## (321) cubic ordered MgSe0.0625S0.9375 surface in I-43m, #217
r2SCAN results
remark: perhaps lowered by a distortion
surface energy: 0.96 J/m2

## monoclinic Cd4GeSe6 in Cc, #9
r²SCAN+rVV10 results
formation energy: -0.61 eV/atom